Compound, Space group, System, Method, Largest long-lived d-shell local moment in the paramagnetic state [μ_B], Largest instantaneous d-shell magnetic moment [μ_B], Quasiparticle mass renormalization
trigonal In₃Ag₂Co₂Sb₃, "P3m1, No. 156", at a pressure of 4 GPa, PBEsol+DMFT, 0.158, 1.345, 1.208